half-Heusler ScPtSb; HSE; theoretical bandgap energy: 0.96 eV
NiAu₂GeO₄ [P2/m]; r²SCAN+U; D_calc: 10.26 g cm⁻³; decomposition energy (negative if stable): 22 meV per atom
Ca₂Mo₃O₈ [P-1]; r²SCAN+U (remark: the magnetic order is undecided); site magnetic moment (max.): 1.08 Bohr magnetons; magnetisation μ0M: 0.13 T
Mn₂₄Al₅ [I-43m]; r²SCAN; site magnetic moment (max.): 3.40 Bohr magnetons; magnetisation μ0M: 0.00 T; Fermi-level spin polarization magnitude: 0.00 %
HfSnTe₄ [Cmc2₁]; perturbation theory (r²SCAN); ion-clamped dielectric constant passed to AMSET: 12.7
Ag2ZnSiO4 [Pc]; HSE06, on the structure from r²SCANh; ε∞ (HSE06): 3.61
K₂Ga₃ [I4/mmm]; r²SCAN+rVV10; atomic volume: 26.8 Å^3/atom
AuCu3-type ScIn₃ [Pm-3m]; r²SCAN; theoretical bandgap energy: 0.00 eV
Sc₅Ir₄Si₁₀ [P4/mbm]; r²SCAN; net magnetic moment μ: 0.00 Bohr magnetons per atom
orthorhombic Sr2Ge [Pnma]; r²SCAN; formation energy per atom: -0.65 eV atom⁻¹
SmZn₂ [Imma], (010) facet; r²SCAN; specific surface energy: 1.27 J m-2
Mg₃NiO₄ [Pm-3m], temperature: 300, grain: 20; Boltzmann equation in PBEsol (remark: without scattering by spins); average lattice thermal conductivity at 300 K from the Boltzmann transport equation (PBEsol): 33.92 W/m·K; lowest directional κL at 300 K from the PBEsol phonon Boltzmann transport equation: 33.92 W/m·K; ratio of highest to lowest directional lattice thermal conductivity at 300 K from the Boltzmann transport equation with PBEsol: 1.00; PBEsol mean LTC in 20 nm grains at 300 K from Boltzmann transport theory: 10.03 W/m·K
Cd4ZnSe5 [I-4]; HSE; theoretical minimum direct energy gap: 1.66 eV
La₂W₂O₉ [P-1]; r²SCAN; net magnetic moment μ: 0.00 Bohr magnetons per atom
Ga₃SiCN₃ [Pm]; r²SCAN; atomic volume: 11.2 Å^3/atom
Cd2GeS4 [I-4], bands: hse06, direction: fastest, kelvin: 300, field: 20, length: 50; ensemble Monte Carlo (on r²SCAN's valleys corrected by HSE06); electron peak velocity v_peak: 1.49 10⁷ cm/s; field required for 90% of maximum electron velocity: 61 kV/cm; field E_peak of maximum electron drift velocity: 83 kV/cm; (v_peak − vd(2E_peak))/v_peak for electrons: 26 %; electron drift velocity at 20 kV/cm: 0.523 10⁷ cm/s; average energy per electron in an electric field of 20 kV/cm: 0.047 eV